r²SCAN run on VCo2Zn in Fm-3m finished: calculated density = 8.34 g cm⁻³, cohesive energy = 4.05 eV/atom, electronic DOS g(EF) = 0.351 per eV per atom
r²SCAN+U run on Cr2SiO4 in I4_1/amd finished: calculated density = 3.95 g cm⁻³, E_compound − E_competing phases = 78 meV atom⁻¹
r²SCAN+U run on CdMn2O3 in Cmc2_1 finished: calculated density = 5.24 g cm⁻³, E_compound − E_competing phases = 34 meV atom⁻¹
r²SCAN run on LaMnCoSi2 in P4/nmm finished: calculated density = 5.92 g cm⁻³, cohesive energy = 4.89 eV/atom, electronic DOS g(EF) = 0.525 per eV per atom
r²SCAN run on Na2S in P6_3/mmc finished: calculated density = 2.15 g cm⁻³, E_compound − E_competing phases = 97 meV atom⁻¹, cohesive energy = 2.88 eV/atom [expt.: Na2S (antifluorite, Fm-3m): cohesive energy = 207.4 kcal/mol; Na2S (cubic, Fm-3m): density = 1.856 g/cm³ (287 K)]
r²SCAN run on ordered Ba0.5Sr0.5SiO3 in P2_1 finished: calculated density = 4.14 g cm⁻³, E_compound − E_competing phases = 30 meV atom⁻¹, cohesive energy = 6.25 eV/atom
r²SCAN run on YTe in P6_3/mmc finished: calculated density = 6.05 g cm⁻³, cohesive energy = 4.73 eV/atom, electronic DOS g(EF) = 0.62 per eV per atom
r²SCAN run on Sb6O13 in Imm2 finished: calculated density = 5.70 g cm⁻³, E_compound − E_competing phases = 55 meV atom⁻¹, cohesive energy = 4.16 eV/atom